DFT results

α-gallium oxide hydroxide (Pnma, no. 62)
functional: HSE06 hybrid DFT
computed min. direct gap: 5.47 eV
mass per unit volume: 5.19 g/cm³
energy relative to competing phases: -5 meV/atom
experimental value: density = 5.2 g/cm³ (orthorhombic); GaO(OH) (α, orthorhombic, Pnma): optical gap = 5.27 eV (direct allowed, sol-gel film on quartz annealed at 300 C, UV-VIS absorption)

DyNbO4 (I41/amd)
functional: r2SCAN meta-GGA
mass per unit volume: 6.09 g/cm³
energy relative to competing phases: 125 meV/atom

intermetallic Pd$_{4}$Cu$_{3}$ (C2/m, no. 12)
functional: r2SCAN meta-GGA
cell volume per atom: 13.8 Å^3/atom

pyrophanite (manganese metatitanate) (R-3, no. 148)
functional: Boltzmann equation in r²SCAN+U
relative contribution of phonon coherences to the lattice thermal conductivity at 300 K (BTE, r2SCAN+U): 6.00 %
mode-averaged phonon linewidth normalized by frequency at 300 K in r2SCAN with a Hubbard U correction: 2.5 %

CuSbSe (Pmn2$_{1}$, no. 31)
functional: r2SCAN meta-GGA
cell volume per atom: 21.4 Å^3/atom

intermetallic Li$_{2}$Cu$_{3}$ (P-1, no. 2)
functional: r²SCAN, with independent particles
k (film, λ = 193 nm): 1.28
film n at 193 nm: 0.73

intermetallic Hf$_{2}$ZrPb(010) surface (Cmcm, no. 63)
functional: r2SCAN meta-GGA
work function φ: 4.24 eV

calcium wolframate (I4$_{1}$/a, no. 88)
functional: r2SCAN meta-GGA
formation energy: -2.88 eV per atom
experimental value: formation enthalpy = -381.5 kcal/mol (298 K, hydrogen reduction equilibrium)